We ran DFT (r2SCAN) on a (0 1 0) slab of La3PSe2 (C2/m) (slab thickness = 6.4 Å) (remark: doubtful) and found that its work function is 2.53 eV.

When Zr2AuAg3K4S8 (C2) is calculated with DFT (r2SCAN), the electron effective mass m* is 0.40 m_e.

When a neutral H vacancy (12-fold site) in Sr2PtH4 (I4/mmm) (35-atom cell, from the pure elements) is calculated with DFT (PBEsol), the E_f is 0.28 eV.

We ran DFT (r2SCAN) on the (010) surface of Co2V2O7 (C2/m) (4.2 Å film) and found that its magnetic moment is 0.55 μB per atom.

When Ta4BaO6 (P4/mmm) is calculated with HSEsol, the average DOS within approximately ±0.4 eV of the Fermi level is 0.144 states/eV per atom.

When a neutral vacancy on the O sublattice (site 2 of 2) in VCa5O6 (C2/m) (36-atom supercell, referenced to the pure elements) is calculated with DFT (r2SCAN) (remark: not the ground state), the E_f is 6.93 eV.

We ran vdW-DF2 on a substitutional Ni impurity at the Rh site in Rh3BaB2 (P6/mmm) (substitution level 1/18) and found that its average DOS within approximately ±0.4 eV of the Fermi level is 0.357 states/eV per atom.

We ran vdW-DF-cx on a (1 0 0) slab of Ag2Ca3 (P4/mbm) (slab thickness = 16.0 Å) and found that its work function is 3.00 eV.

We ran DFT (PBEsol) on a (110) film of Au8Ag (about 12 Å thick ({100} on the underlying cubic axes), with Pd for the outermost Au) and found that its work function is 5.15 eV.

We ran HSE12s on the (010) surface of Zr2CoGe2 (C2/m) (7.9 Å film) and found that its average DOS within approximately ±0.2 eV of the Fermi level is 0.558 states/eV per atom.

We ran DFT (PBEsol) on a substitutional Sc impurity at the Ru site in RuO2 (Pa-3) (substitution level 1/8) and found that its average DOS within approximately ±0.4 eV of the Fermi level is 0.575 states/eV per atom.

We ran DFT (r2SCAN) on a substitutional Fe impurity at the Ni site in Al3CuNi (P3m1) (Fe doping level: 16.7%) and found that its average DOS within approximately ±0.4 eV of the Fermi level is 0.215 states/eV per atom.

We ran hybrid DFT (HSE06) on a (0 0 1) slab of PbLiCsSe2 (C2/m) (slab thickness = 9.8 Å) and found that its ⟨dNN⟩ is 2.817 Å, its film thickness (nucleus to nucleus) is 6.228 Å and its closest atom–atom distance is 2.584 Å.

When a (1 0 0) slab of NbLi3O4 (I4/mmm) (slab thickness = 10.2 Å) is calculated with rev-vdW-DF2 (remark: doubtful: it includes the strain energy of another functional's geometry), the surface energy σ is 0.68 J/m2.

When a substitutional In impurity at the Cu site in CuBi2O4 (I4/mmm) (substitution level 1/5) is calculated with DFT (r2SCAN), the substitution energy is -1.08 eV.

We ran DFT (PBEsol) on a substitutional Cu impurity at the Si site in beta-Sr2SiO4 (substitution level 1/4) and found that its total magnetization of the cell is 3 Bohr magnetons and its maximum site-projected spin moment is 0.967 Bohr magnetons.

We ran hybrid DFT (HSE06) on a (0 0 1) slab of Al12V (Im-3) (slab thickness = 3.8 Å) and found that its magnetic moment is 0.29 μB per atom.

We ran r2SCAN+D3(BJ) on a 2D sheet of ZrBrCl (P21/m) (number of layers: 2) and found that its cleaving energy is 0.29 J/m2.

We ran PET-OMat-S (machine-learned potential) on a (0 0 1) slab of PaCl4 (I41/amd) (slab thickness = 11.2 Å) and found that its surface energy σ is 0.06 J/m2.

When a substitutional In impurity at the Ag site in Ag2Ba (Cmmm) (substitution level 1/16) is calculated with DFT (LDA), the average DOS within approximately ±0.4 eV of the Fermi level is 0.475 states/eV per atom.

When Ni2YLa2B2N3 (I4/mmm) is calculated with MACE-MPA-0 (machine-learned potential), the B0 is 125 GPa.

We ran HSE12 on a 2D sheet of NbInO3 (R-3) (1-layer slab) and found that its computed energy gap is 3.55 eV.

We ran LAK on Mg2TeS (Cm) and found that its formation energy is -1.27 eV per atom.

We ran DFT (r2SCAN) on a substitutional Zn impurity at the Al site in AlGa3P3Sb (Amm2) (substitution level 1/4) and found that its cell parameter a is 3.905 Å, its unit-cell parameter b is 8.004 Å, its lattice constant c is 11.38 Å, its average distance from the impurity site to the 4 nearest atoms is 2.438 Å and its ΔV_atom/V_atom is -0.722 %.